| Crystal | Symmetry | Case | Theory | Remark | Result |
|---|---|---|---|---|---|
| ScCr₂AlO₆ | R3 | +1.6% uniaxial strain parallel to [0001] | PBEsol+DMFT | - | largest lasting moment of a d shell in the paramagnet 2.915 μB; largest instantaneous moment of a d shell 3.059 μB |
| Hf6NiGa2 | P-62m | -1.5% uniaxial strain along [0001] | PBEsol+DMFT | - | largest lasting moment of a d shell in the paramagnet 0.000 μB; largest instantaneous moment of a d shell 1.066 μB; mass enhancement of the quasiparticles 1.012 |
| Sr3NiNb2O9 | P-3m1 | - | PBEsol+DMFT | - | largest lasting moment of a d shell in the paramagnet 1.838 μB; largest instantaneous moment of a d shell 1.891 μB |
| 1T-molybdenum disulfide | - | - | PBEsol+DMFT | - | largest lasting moment of a d shell in the paramagnet 0.116 μB; largest instantaneous moment of a d shell 1.769 μB; mass enhancement of the quasiparticles 1.093 |
| Fe5Co2Ni | I4/mmm | - | PBEsol+DMFT | - | largest lasting moment of a d shell in the paramagnet 2.221 μB; largest instantaneous moment of a d shell 2.565 μB |
| Ba₃SrCo₂O₉ | P-3m1 | constrained to the Ba₃SrIr₂O₉ lattice | PBEsol+DMFT | - | largest lasting moment of a d shell in the paramagnet 1.963 μB; largest instantaneous moment of a d shell 2.331 μB |
| Ti₃PbO | Cmcm | constrained to the Zr₃PbO lattice | PBEsol+DMFT | - | largest lasting moment of a d shell in the paramagnet 0.420 μB; largest instantaneous moment of a d shell 1.691 μB; mass enhancement of the quasiparticles 1.497 |
| Hf₄NbWN₆ | Amm2 | - | PBEsol+DMFT | - | largest lasting moment of a d shell in the paramagnet 0.149 μB; largest instantaneous moment of a d shell 1.576 μB; mass enhancement of the quasiparticles 1.043 |
| Pt₄NiCu₅ | P4/mmm | biaxial ε∥ = -1%, (001) plane | PBEsol+DMFT | - | largest lasting moment of a d shell in the paramagnet 0.432 μB; largest instantaneous moment of a d shell 1.001 μB; mass enhancement of the quasiparticles 1.213 |
| Ti₄CrAlN₂ | P-6m2 | - | PBEsol+DMFT | - | largest lasting moment of a d shell in the paramagnet 3.038 μB; largest instantaneous moment of a d shell 3.466 μB |
| CoV | Pm-3m | - | PBEsol+DMFT | - | largest lasting moment of a d shell in the paramagnet 0.749 μB; largest instantaneous moment of a d shell 1.960 μB; mass enhancement of the quasiparticles 2.070 |
| Fe2PdMn6 | C2/m | +0.8% biaxial strain in the (001) plane | PBEsol+DMFT | not the ground state | largest lasting moment of a d shell in the paramagnet 1.845 μB; largest instantaneous moment of a d shell 2.681 μB; mass enhancement of the quasiparticles 2.684 |
| Ni₂Cu₂In₅Bi | P3m1 | - | PBEsol+DMFT | - | largest lasting moment of a d shell in the paramagnet 0.047 μB; largest instantaneous moment of a d shell 0.951 μB; mass enhancement of the quasiparticles 1.119 |
| Sc₂CrNi₉ | P4/mmm | - | PBEsol+DMFT | - | largest lasting moment of a d shell in the paramagnet 2.163 μB; largest instantaneous moment of a d shell 2.905 μB |
| Ta5NbSi4 | P4/m | - | PBEsol+DMFT | - | largest lasting moment of a d shell in the paramagnet 0.140 μB; largest instantaneous moment of a d shell 1.721 μB; mass enhancement of the quasiparticles 1.026 |
| manganese disulfide | Fmm2 | - | PBEsol+DMFT | - | largest lasting moment of a d shell in the paramagnet 1.380 μB; largest instantaneous moment of a d shell 2.287 μB; mass enhancement of the quasiparticles 3.076 |
| CoNi | Pm-3m | - | PBEsol+DMFT | - | largest lasting moment of a d shell in the paramagnet 1.404 μB; largest instantaneous moment of a d shell 1.776 μB; mass enhancement of the quasiparticles 4.095 |
| Pd3Sb | Pm-3m | on the lattice of Ni3Sb | PBEsol+DMFT | - | largest lasting moment of a d shell in the paramagnet 0.026 μB; largest instantaneous moment of a d shell 0.689 μB; mass enhancement of the quasiparticles 1.030 |
| B2 VRu | Pm-3m | - | PBEsol+DMFT | - | largest lasting moment of a d shell in the paramagnet 0.440 μB; largest instantaneous moment of a d shell 1.887 μB; mass enhancement of the quasiparticles 1.383 |
| Ta₂V₃N₅ | P-6m2 | - | PBEsol+DMFT | - | largest lasting moment of a d shell in the paramagnet 0.068 μB; largest instantaneous moment of a d shell 1.673 μB; mass enhancement of the quasiparticles 1.167 |
| CrB | Cmcm | - | PBEsol+DMFT | - | largest lasting moment of a d shell in the paramagnet 0.203 μB; largest instantaneous moment of a d shell 1.870 μB; mass enhancement of the quasiparticles 1.252 |
| MnN₂Se₂ | P-3m1 | biaxial ε∥ = -3%, (0001) plane | PBEsol+DMFT | - | largest lasting moment of a d shell in the paramagnet 3.325 μB; largest instantaneous moment of a d shell 3.549 μB |
| Co6Ag | C2/m | - | PBEsol+DMFT | - | largest lasting moment of a d shell in the paramagnet 1.132 μB; largest instantaneous moment of a d shell 1.715 μB; mass enhancement of the quasiparticles 2.828 |
| TiMnTe₄ | P-3m1 | - | PBEsol+DMFT | - | largest lasting moment of a d shell in the paramagnet 3.112 μB; largest instantaneous moment of a d shell 3.344 μB |